Simulation summary

Formula, Symmetry, System, Method, Remark, Result
amorphous Ru36Al24O40 (a-Ru36Al24O40), -, "prepared by melt quenching, static atoms", r2SCAN + Kubo-Greenwood on PBEsol geometries, "this method missed its lab check on glasses; the true value may be far higher, owing to localization; its elements have begun to separate, so it may depend on the cell's size; a learned potential made the glass", residual resistivity 456 μΩ-cm
cubic ruthenium monosilicide, #221, "randomly distributed substitutional Cl on Si sites, Si-site fraction 12%, overall site fraction 6.1/100, no phonons, direction-averaged", PBEsol + Kubo-Greenwood, -, residual resistivity ρ0 86.9 μΩ-cm; specific residual resistivity of the defects ρ0/c 14 μΩ cm per % of sites
cubic nickel monoaluminide, #221, "randomly distributed substitutional Ar on Al sites, Al-site fraction 12%, overall site fraction 6.1/100, no phonons, direction-averaged", r2SCAN + Kubo-Greenwood on PBEsol geometries, "the lattice partly rebuilt itself on relaxing; a cell changed shape, which a film might not allow", residual resistivity ρ0 75.7 μΩ-cm; specific residual resistivity of the defects ρ0/c 12 μΩ cm per % of sites
orthorhombic titanium monosilicide, #62, "O atoms randomly occupying interstitial sites, N_defects/N_sites = 12.0/100, static ions, directional average", r2SCAN + Kubo-Greenwood on PBEsol geometries, "not checked against measurements; may be somewhat high, as the method gives the perfect crystal a resistivity too; the host has few or slow carriers, so it may be off severalfold; a cell changed shape, which a film might not allow", residual resistivity ρ0 209 μΩ-cm; specific residual resistivity of the defects ρ0/c 17 μΩ cm per % of sites